Computed values

When the reaction O(surface) + H2S(g) → S(surface) + H2O(g) on initially bare MgO(100), after replacing 5.7 O per nm² by S (1.41 nm² cell) is calculated with r2SCAN+rVV10 (remark: not checked against measurements; a rebuilt layer, which a real surface needn't reach), the mean energy change of the reaction on going from zero to this coverage is 0.73 eV and the incremental reaction energy, averaged from 2.8 per nm² up to this coverage is 1.12 eV.
When the substitution equilibrium [TiO(OH)<sub>4</sub>]²⁻ + C<sub>3</sub>H<sub>6</sub>O<sub>3</sub> ⇄ [TiO(C<sub>3</sub>H<sub>4</sub>O<sub>3</sub>)(OH)<sub>2</sub>]²⁻ + 2 H<sub>2</sub>O in aqueous medium (ligand, in any protonation state: L-lactate) is calculated with ωB97M-V/SMD//B3LYP-D4 with no outer waters (remark: not checked against measurements, and ωB97M-V/SMD's mean absolute error on binding constants is 9.3 log units), the log10 equilibrium constant (25 °C) is 15.3 and the ΔG° of reaction at 25 °C is -87.4 kJ/mol.
When gaseous WCp (name: (cyclopentadienyl)tungsten) is calculated with r2SCAN-D4//ωB97X-D3(BJ) (remark: a ground state's spin is unsure; a structure keeps a stray imaginary mode), the AEA is 0.79 eV.
When V_Al near the Al<sub>2</sub>O<sub>3</sub>/Al<sub>0.25</sub>Ga<sub>0.75</sub>N(0001) interface (4.1 Å into the Al0.25Ga0.75N from interface 2, the N face, (000-1), of Al0.25Ga0.75N against Al2O3, at a site bonded to 4 N, Fermi level at the VBM of Al0.25Ga0.75N, against fcc Al) is calculated with r2SCAN meta-GGA (remark: one site in one model; the defect moves or rebonds away from this site; not checked against measurements), the formation energy of the defect with charge q = +3 is 8.56 eV and the formation energy of the defect with charge q = +2 is 9.06 eV.
We ran RPBE on rescaled r2SCAN geometries on a free-standing wire, 0.87 nm across and running along [0001], of NbSi<sub>2</sub> in No. 180 (27 atoms per unit cell, composition Nb<sub>9</sub>Si<sub>18</sub>) (remark: partly reconstructed from the ideal cut; functionals differ widely on its moments) and found that its electronic density of states at the Fermi energy, N(E<sub>F</sub>) is 0.592 states/(eV atom).
When an ordered monolayer of the thiol C18H38S (R-SH → RS* + ½ H2, R = octadecyl) on bare (110)-oriented tungsten surface is calculated with optB88-vdW on rev-vdW-DF2 geometries (remark: this kind of calculation missed its lab check), the surface coverage that minimizes the energy per molecule (out of 3.54, 4.04 and 4.72) is 4.72 molecules/nm².
When an O atom (bonded to 3 Ga; 2.69 Å from the defect) at an O vacancy (charge +2; the missing O was bonded to 3 Ga; nearest metals Ga at 2.1 Å, Ga at 2.1 Å, Ga at 2.6 Å, Ga at 2.8 Å and Zn at 2.9 Å) in gallium zinc oxide (amorphous, 2 Ga per 1 Zn) is calculated with r2SCAN meta-GGA (remark: not checked against measurements; a learned potential made the glass; without the cell's charged background, about 0.2 eV higher per unit of positive charge; with the core hole its sign may differ), the O 1s XPS binding energy shift (initial-state approximation) referenced to the mean of all O sites in the defect-free film is 0.77 eV and the change in the atom's initial-state O 1s binding energy on introducing the defect is 0.34 eV.
When the reaction AsCl3(g) → AsCl2* + Cl* (dissociative adsorption) at the two atoms of one dimer (bare Ge and bare Ge) on Ge(001)-(2×1) with all other surface sites capped by H (2.56 nm² surface cell) is calculated with r2SCAN+rVV10 (remark: this method missed its lab check on barriers; a barrierless path may exist), the ΔE‡ (from the adsorbed state) is 0.06 eV, the apparent activation energy (TS relative to the separated reactants) is -0.59 eV, the ΔE‡_rev is 1.91 eV and the overall energy barrier (largest rise from any state to a later one) is 0.06 eV.
When an N atom (bonded to 2 H and N, and to Ga of the surface; donating an H bond to N; one of 2 alike) of intact adsorbed N2H4 on bare GaN (10-10) substrate (coverage = 1.01/nm2) is calculated with r2SCAN ΔSCF on r2SCAN+rVV10 geometries (remark: not checked against measurements), the N 1s core-level shift with respect to N bound to 2 H and another N in gaseous N<sub>2</sub>H<sub>4</sub> is 0.48 eV, the N 1s BE shift due to initial-state effects (ref. N bound to 2 H and N in N<sub>2</sub>H<sub>4</sub> vapour) is 3.09 eV and the ΔBE_final-state(N 1s) vs. N bonded to 2 H and N in N<sub>2</sub>H<sub>4</sub>(g) is -2.61 eV.
We ran r2SCAN with half a core hole on an O atom (neighbours In at 2.03 Å (which has 5 O), In at 2.08 Å (3 O), In at 2.09 Å (5 O); 2.55 Å from the defect) at an O vacancy (charge 0; the missing O was bonded to 3 In; nearest metals In at 1.5 Å, In at 2.2 Å, In at 2.6 Å, In at 3.5 Å and Zn at 3.5 Å) in amorphous indium gallium zinc oxide with an atomic ratio of In:Ga:Zn = 5:1:6 (remark: such values missed their lab check; a learned potential made the glass; includes a lasting rearrangement of the glass) and found that its ΔE<sub>onset</sub> (O K-edge XAS, relative to the same atom without the defect) is -0.59 eV and its E<sub>centroid</sub>(with defect) − E<sub>centroid</sub>(without defect) for the same atom's O K-edge absorption is 0.06 eV.
We ran ωB97M-V/SMD//B3LYP-D4 on H<sub>2</sub>O<sub>2</sub> oxidation of the Si-Si bond in SiH<sub>3</sub>-SiH<sub>3</sub>, a cluster model of silicon, in water ([etchant] = 1 mol/L, no additional explicit waters, single-step oxidation) (remark: this method missed its lab check) and found that its ΔG<sub>RC</sub> relative to isolated reactants (T = 25 °C) is 22.9 kJ/mol, its free-energy barrier relative to infinitely separated reactants, 2 Si-O bonds form, Si-Si breaks, O-O breaks, 25 °C is 159.9 kJ/mol and its ΔG of the product complex vs. separated reactants (25 °C) is -490.0 kJ/mol.
When an O atom (bonded to 1 In, 1 Ga and 1 Zn; to 1 In, 1 Ga and 2 Zn without the defect; 1.73 Å from the defect) at an O vacancy (charge 0; the missing O was bonded to 1 In and 2 Zn; nearest metals Zn at 1.9 Å, Zn at 2.0 Å, Ga at 2.7 Å, In at 2.7 Å and Zn at 3.5 Å) in amorphous In-Ga-Zn oxide (In:Ga:Zn = 1:1:2) is calculated with r2SCAN meta-GGA (remark: not checked against measurements; a learned potential made the glass; with the core hole its sign may differ), the O 1s XPS binding energy shift (initial-state approximation) referenced to the mean of all O sites in the defect-free film is 0.02 eV and the change in the atom's initial-state O 1s binding energy on introducing the defect is 0.50 eV.